First-principles data

Compound & Symmetry & System & Method & Remark & Result \\
\hline
BaBi$_2$O$_4$ & No. 12 & (100)-plane biaxial strain: +1.2% & rVV10 & - & strain energy 1.227 meV atom⁻¹; ⟨σ$_∥$⟩ (tension positive) 0.823 GPa \\
cobalt distannide & No. 140 & +2.4% uniaxial strain parallel to [100] & LDA & without LO-TO splitting & top zone-centre optical mode 225 1/cm \\
CoAlGe & No. 129 & +2% (110) biaxial strain, out-of-plane dimension fixed & r²SCAN & without LO-TO splitting & top zone-centre optical mode 335 1/cm \\
cobalt digermanide & No. 64 & (001)-plane biaxial strain: -0.75% & PET-OMat-S (machine-learned potential) & - & frequency of the lowest Γ-point optical mode (negative values denote imaginary frequencies) 108.9 1/cm \\
BaS$_2$O$_6$ & No. 146 & with the lattice vectors of CaS$_2$O$_6$ & DD-r2SCANH+SOC & - & calculated band gap 9.8 eV \\
ordered Pd$_2$Si$_{0.25}$Ge$_{0.75}$ & No. 107 & - & PET-OMat-S (machine-learned potential) & - & transverse sound velocity v$_t$ of the polycrystalline aggregate 1.782 km s⁻¹; Debye characteristic temperature from elastic data 240.2 K \\
NiSn & P63/mmc & on the lattice of IrSn & HSE06 & - & net magnetic moment μ 0.1 μB per atom \\
laitakarite (Bi$_4$Se$_3$) & No. 166 & -4.5% [1-100] uniaxial strain, lateral dimensions fixed & GFN1-xTB (tight binding) & without LO-TO splitting & top zone-centre optical mode 200 1/cm \\